{"formula": "Au3 Mg2 Sn1 Sr3", "sg": "Amm2, No. 38", "xc": "r²SCAN", "remark": "doubtful", "N(E) within ~0.2 eV of E_F [states/eV per atom]": 0.557}
{"formula": "Rh", "sg": "R-3m", "case": "(0001) surface, 13.1 Å film", "xc": "rev-vdW-DF2", "N(E) within ~0.2 eV of E_F [states/eV per atom]": 1.707}